| formula | space group | system | functional | γ_surf [J m-2] |
|---|---|---|---|---|
| Sc2Cu2Zn3 | C2/m | (100) surface, 4.2 Å film | r2SCAN | 1.42 |